Within PBE, antifluorite disodium sulfide (Fm-3m) is found to have an a-axis lattice constant of 6.559 Å. When it is measured, a = 6.539 Å (antifluorite).
TaSi4C5 (P3m1) was studied in GFN1-xTB (tight binding), where its density of states N(E) averaged over approximately E<sub>F</sub> ± 0.4 eV equals 0.231 states/eV per atom.